{"formula": "amorphous In-Ga-Zn-O (In:Ga:Zn = 2:1:2)", "case": "O atom (bonded to 1 In and 3 Zn; 3.17 Å from the defect) at an O vacancy holding one H (charge -1; as H on metal; the missing O was bonded to 2 In and 2 Zn; nearest metals Zn at 2.0 Å, In at 2.1 Å, In at 2.3 Å, Zn at 2.4 Å and Ga at 2.7 Å)", "xc": "LAK on r2SCAN geometries", "remark": "such values missed their lab check; a learned potential made the glass; it may ionize in a larger cell; metals trap two of the electrons, and in HSE06 such forms are almost never as stable as charge +1", "¹⁷O quadrupolar coupling constant C_Q [MHz]": 1.42}
{"formula": "a shorted capacitor of polar (Pca21) HfO2 (001) between Ta(110) electrodes", "case": "8 cation planes thick, bcc Ta strained to fit the film, abrupt single-domain model, polarization counted from cubic fluorite", "xc": "r2SCAN+rVV10", "remark": "not checked against measurements", "out-of-plane internal field E_int in the film (positive if parallel to the polarization) [MV/cm]": 2.7}
{"formula": "NiCl2(10-14) with a single NiCl2 unit added", "case": "reaction Ni* + 2 Cl* + 2 CO(g) → NiCl2(CO)2(g) at the added Ni atom (originally bonded to 4 Cl), 1.44 nm² cell", "xc": "HSE06-D3(BJ)//r2SCAN+rVV10", "remark": "not checked against measurements", "overall reaction energy per removed atom [eV]": 0.03}
{"formula": "bare α-quartz SiO2(0001), closed by siloxane bridges", "case": "reaction H2O → OH* + H* (dissociative adsorption), 1.44 nm² cell", "xc": "HSE06-D3(BJ)//r2SCAN+rVV10", "remark": "r2SCAN+rVV10 missed its lab check on barriers; may be largely strain; the products lie above the transition state; the saddle covers only part of the step", "activation energy from the adsorbed state [eV]": 1.65, "transition-state energy relative to the separated reactants [eV]": 1.47}
{"formula": "diffusion of Se along the fcc Ag Σ5 (210)[001] symmetric tilt GB", "xc": "DFT-PBEsol", "remark": "the same calculation in r2SCAN missed its lab check; may depend on the cell's width", "activation energy for migration of the Se–vacancy pair on Ag sites along [001] [eV]": 0.53, "activation energy for migration of the Se–vacancy pair on Ag sites along [1-20] [eV]": 0.72, "barrier to selenium migration by an interstitial or interstitialcy mechanism along [001] [eV]": 0.51, "barrier to selenium migration by an interstitial or interstitialcy mechanism along [1-20] [eV]": 0.53}
{"formula": "gaseous Co(acnac)2", "case": "acnac: 4-methylamino-3-penten-2-onato", "xc": "PBE0-D3(BJ)", "remark": "a ground state's spin is unsure", "energy of the doublet relative to the quartet [kJ/mol]": 48.2}
{"formula": "gas-phase dissociative ionization e⁻ + BuPO3H2 → CH3CHCH2CH2P(O)(OH)2 + H⁺ + 2 e⁻", "case": "parent molecule: butylphosphonic acid", "xc": "r2SCAN-D4//ωB97X-D3(BJ)", "remark": "not checked against measurements", "thermodynamic energy threshold E_thr at 0 K [eV]": 17.53}
{"formula": "TaC", "sg": "Fm-3m", "case": "Ni_Ta defect", "xc": "DFT-r2SCAN", "remark": "not checked against measurements", "E_sol(Ni), μ_Ni = E_bulk(Ni), μ_Ta = E_bulk(Ta) [eV]": 3.54}
{"formula": "SiF3N(CH3)2* → N(CH3)2* + SiF3* step on Si-terminated RhSi(011), MnP prototype, with b < a < c", "xc": "rev-vdW-DF2", "remark": "this method missed its lab check", "activation energy from the adsorbed reactant [eV]": 0.21, "TS energy vs. gas-phase reactant [eV]": -0.67}
{"formula": "amorphous Al2O3 with 7.2 OH per nm²", "case": "reaction [C4H12NSi]* + Ru(tmm)(CO)3 → [C4H12NSi]Ru(tmm)(CO)2* + CO (Ru(tmm)(CO)3 = tricarbonyl(trimethylenemethane)ruthenium) at a full inhibitor layer of bis(dimethylamino)dimethylsilane (bound by SiMe2(NMe2)2 + H* → SiC4H12N* + C2H7N; 1.8 per nm²), less one molecule per cell,, 1.11 nm² cell, gas at 10 Pa", "xc": "transition-state theory on rev-vdW-DF2//r2SCAN+rVV10", "remark": "not checked against measurements; an unconfirmed saddle; one patch of a glass that a learned potential made; the slab has a lower form; with estimated vibrations", "log10 of the first-order rate constant for reaction of the adsorbed species, in s⁻¹, at 250 °C": -6.2}
{"formula": "Si4O5N2 on Si(001)", "case": "Si dangling bond (backed by three Si, a centre of the Pb family) near the interface, 0.9 Å into the Si from interface 1, total charge +1, reaction: Si-H + H on an anion → bare Si + H2", "xc": "r2SCAN + transition-state theory with a kT/h prefactor", "remark": "one path at one site in one model; the H2 is bound to the site; the same calculation in HSE06 missed its lab check", "log10(k_f/s⁻¹) with zero-point energy correction at 125 °C": 2.5, "log10(k_f/s⁻¹) with zero-point energy correction at 400 °C": 7.0, "common logarithm of the zero-point-corrected back-reaction rate in s⁻¹ at 125 °C": 10.1, "common logarithm of the zero-point-corrected back-reaction rate in s⁻¹ at 400 °C": 11.5}
{"formula": "amorphous InGaZnO4 cooled from the melt at 270 K/ps", "case": "In atom (bonded to 5 O at 2.07 to 2.20 Å), defect-free, quenched sample 2", "xc": "HSE06 on r2SCAN geometries", "remark": "such values missed their lab check, which had only other elements; a learned potential made the glass", "nuclear quadrupole interaction constant C_Q(¹¹⁵In) [MHz]": -198}
{"formula": "hydroxylated MgO(111) (13.1 bridging OH/nm²)", "case": "surface O atom (bonded to H, and to O of the adsorbate; donating an H bond to O; 1.4 Å above the adsorbate-free surface's top heavy atom) beside reacted atomic O (turned into HO2 (with OH from the slab, on Mg)), coverage 1.09 per nm²", "xc": "r2SCAN on r2SCAN+rVV10 geometries", "remark": "other products may be lower", "net Bader charge of the oxygen atom in the ground state [e]": -0.71}
{"formula": "isolated V⁰–Ni⁰ atom pair", "case": "lowest electronic state found, the interaction energy over the bare nuclei's repulsion", "xc": "scalar-relativistic r2SCAN", "remark": "not checked against measurements; r2SCAN's free V atom has a configuration that isn't the lowest in CCSD(T)", "screening function at an interatomic distance of 0.8 Å": 0.0152, "screening function at an interatomic distance of 0.9 Å": 0.0101, "screening function at an interatomic distance of 1 Å": 0.00655, "screening function at an interatomic distance of 1.1 Å": 0.00413, "screening function at an interatomic distance of 1.2 Å": 0.00251, "screening function at an interatomic distance of 1.3 Å": 0.00145}
{"formula": "WAlB", "sg": "Cmcm", "xc": "RPBE", "remark": "not checked against measurements", "ρλ along the a axis at constant λ [×10⁻¹⁶ Ω m²]": 14.2, "product of bulk resistivity and electron mean free path for current along b, with constant mean free path [×10⁻¹⁶ Ω m²]": 52.3, "product of bulk resistivity and electron mean free path for current along c, with constant mean free path [×10⁻¹⁶ Ω m²]": 23.6, "orientation-averaged ρ₀λ figure of merit in the constant-mean-free-path approximation [×10⁻¹⁶ Ω m²]": 22.7}
{"formula": "isolated Rb⁰–Sr⁰ atom pair", "case": "lowest electronic state found, relative to the separate atoms", "xc": "scalar-relativistic MP2", "remark": "not checked against measurements", "interaction energy at a separation of 2.4 Å [eV]": 3.687, "interaction energy at a separation of 2.6 Å [eV]": 2.584, "interaction energy at a separation of 2.8 Å [eV]": 1.841, "interaction energy at a separation of 3 Å [eV]": 1.292, "interaction energy at a separation of 3.25 Å [eV]": 0.787, "interaction energy at a separation of 3.5 Å [eV]": 0.446}